Ti2Ni2IrPdAl2 (#115)
functional: DFT-r2SCAN
Ti–Ir nearest-neighbor distance: 2.59 Å
Ti–Ni nearest-neighbor distance: 2.59 Å
Ni–Al nearest-neighbor distance: 2.60 Å
Pd–Al nearest-neighbor distance: 2.60 Å

Hf2Pd4Cu3 (#12)
functional: DFT-r2SCAN
shortest Cu–Cu bond length: 2.59 Å
Pd–Cu nearest-neighbor distance: 2.67 Å
Hf–Cu nearest-neighbor distance: 2.72 Å

Sc2CoRu (P4/mmm)
functional: DFT-r2SCAN
Sc–Co nearest-neighbor distance: 2.75 Å
Sc–Ru nearest-neighbor distance: 2.75 Å

YScIn (I4mm)
functional: DFT-r2SCAN
Sc–In nearest-neighbor distance: 3.05 Å
Y–In nearest-neighbor distance: 3.28 Å

Tl2AgCrBr6 (#14)
functional: r²SCAN+U+rVV10
Cr–Br nearest-neighbor distance: 2.53 Å
Ag–Br nearest-neighbor distance: 2.78 Å
Tl–Br nearest-neighbor distance: 3.29 Å

ScPtGaSi (#12)
functional: DFT-r2SCAN
shortest Si–Si bond length: 2.42 Å
Pt–Si nearest-neighbor distance: 2.49 Å
shortest Ga–Ga bond length: 2.57 Å
Sc–Pt nearest-neighbor distance: 2.77 Å

BaPd6Ga12 (R-3m)
functional: DFT-r2SCAN
Pd–Ga nearest-neighbor distance: 2.51 Å
Ba–Ga nearest-neighbor distance: 3.34 Å

Li2HgMnBr6 (R3)
functional: r²SCAN+U+rVV10
Mn–Br nearest-neighbor distance: 2.64 Å
Li–Br nearest-neighbor distance: 2.65 Å
Hg–Br nearest-neighbor distance: 2.72 Å

La3Mg2Zn (#123)
functional: DFT-r2SCAN
La–Zn nearest-neighbor distance: 3.23 Å
La–Mg nearest-neighbor distance: 3.43 Å

MnF3 (#83)
functional: r²SCAN+U
Mn–F nearest-neighbor distance: 1.82 Å

Ag3SF (C2/m)
functional: DFT-r2SCAN
Ag–F nearest-neighbor distance: 2.18 Å
Ag–S nearest-neighbor distance: 2.42 Å

PtCuSb (#64)
functional: DFT-r2SCAN
Pt–Cu nearest-neighbor distance: 2.62 Å
Pt–Sb nearest-neighbor distance: 2.69 Å